Within DFT (PBEsol), YZr3 (space group P4/mmm) is found to have a basal-plane resistivity scaling figure of merit (ρ_0λ) of 9.927 10⁻¹⁶ Ω m² and a c-axis resistivity–mean free path product of 9.634 10⁻¹⁶ Ω m². Within DFT (PBEsol), CSi3 (space group P3m1, No. 156) (at 20 GPa) is found to have a basal-plane resistivity scaling figure of merit (ρ_0λ) of 7.539 10⁻¹⁶ Ω m² and a c-axis resistivity–mean free path product of 8.431 10⁻¹⁶ Ω m². AuCu (space group P-6m2) was studied in DFT (r2SCAN), where its basal-plane resistivity scaling figure of merit (ρ_0λ) equals 8.160 10⁻¹⁶ Ω m² and its c-axis resistivity–mean free path product equals 8.297 10⁻¹⁶ Ω m². Within DFT (r2SCAN), La2YSn intermetallic (space group P4/mmm, No. 123) is found to have a basal-plane resistivity scaling figure of merit (ρ_0λ) of 17.05 10⁻¹⁶ Ω m² and a c-axis resistivity–mean free path product of 15.79 10⁻¹⁶ Ω m².